When InSiO3 in P-31m, #162 is calculated with DFT-HSE06, the directional harmonic mean hole mass ⟨1/m_h*⟩⁻¹ is 0.970 m_e, the Hill-averaged shear modulus G_H is 60.86 GPa, the VRH Young's modulus is 158.6 GPa, the C11 is 260.0 GPa, the C12 is 103.4 GPa and the C13 is 78.34 GPa.

We ran optB88-vdW on InGa2Al2As5 in R3m, #160 and found that its directional harmonic mean hole mass ⟨1/m_h*⟩⁻¹ is 0.126 m_e.

We ran DFT-PBEsol on CaAg2SiS4 in I222, #23 and found that its directional harmonic mean hole mass ⟨1/m_h*⟩⁻¹ is 0.349 m_e, its Hill-averaged shear modulus G_H is 14.21 GPa, its VRH Young's modulus is 39.18 GPa, its ν_VRH is 0.378 and its v_L (polycrystal) is 4.160 km s⁻¹.

We ran DFT-r2SCAN on CdHgZn2Te2Se2 in Cm, #8 and found that its directional harmonic mean hole mass ⟨1/m_h*⟩⁻¹ is 0.177 m_e, its highest Gamma-point phonon wavenumber of the calculated cell is 205.6 cm-1 and its ΔH_mix relative to CdHgZn2Te4 (Cm) and CdHgZn2Se4 (Cm) is 12.70 meV per atom.

We ran DFT-PBEsol on Mg2CuAlSe4 in I-42m, #121 and found that its directional harmonic mean hole mass ⟨1/m_h*⟩⁻¹ is 0.597 m_e, its Hill-averaged shear modulus G_H is 19.60 GPa, its VRH Young's modulus is 52.86 GPa, its C11 is 72.90 GPa and its C12 is 50.17 GPa.

We ran DFT-PBEsol on CsO2Cl in C2/c, #15 and found that its directional harmonic mean hole mass ⟨1/m_h*⟩⁻¹ is 3.299 m_e.

When K2ZnZrS4 in P2/m, #10 is calculated with DFT-r2SCAN, the directional harmonic mean hole mass ⟨1/m_h*⟩⁻¹ is 0.629 m_e.

When In2GaAl2Sb5 in Imm2, #44 is calculated with mTASK, the directional harmonic mean hole mass ⟨1/m_h*⟩⁻¹ is 0.143 m_e.

When LiAlS2 in P3m1, #156 is calculated with LMBJ (remark: doubtful), the directional harmonic mean hole mass ⟨1/m_h*⟩⁻¹ is 0.901 m_e.

When BeHgZnTe3 in Imm2, #44 is calculated with DFT-PBEsol, the directional harmonic mean hole mass ⟨1/m_h*⟩⁻¹ is 0.163 m_e, the Hill-averaged shear modulus G_H is 22.81 GPa, the VRH Young's modulus is 59.45 GPa, the ν_VRH is 0.303 and the v_L (polycrystal) is 3.514 km s⁻¹.

We ran DFT (LDA) on Ga5Al3TeSe7 in P3m1, #156 and found that its directional harmonic mean hole mass ⟨1/m_h*⟩⁻¹ is 0.261 m_e.

When NaCu3Se2 in P-3m1 is calculated with DFT-r2SCAN, the directional harmonic mean hole mass ⟨1/m_h*⟩⁻¹ is 0.555 m_e.

We ran DFT-PBEsol on BaSrBi2O2Se3 in Cm, #8 (remark: doubtful) and found that its directional harmonic mean hole mass ⟨1/m_h*⟩⁻¹ is 0.488 m_e.

We ran BEEF-vdW on Na2AgAsS4 in I-4, #82 and found that its directional harmonic mean hole mass ⟨1/m_h*⟩⁻¹ is 1.225 m_e.

We ran DFT-HSE06 on RbNa2AgSO in Pmn2_1, #31 and found that its directional harmonic mean hole mass ⟨1/m_h*⟩⁻¹ is 2.050 m_e, its Hill-averaged shear modulus G_H is 10.45 GPa, its VRH Young's modulus is 27.49 GPa, its highest Gamma-point phonon wavenumber of the calculated cell is 579.1 cm-1, its ν_VRH is 0.315 and its v_L (polycrystal) is 3.453 km s⁻¹.

When YInSiGeO7 in P1 is calculated with DFT-r2SCAN (remark: doubtful), the directional harmonic mean hole mass ⟨1/m_h*⟩⁻¹ is 1.995 m_e.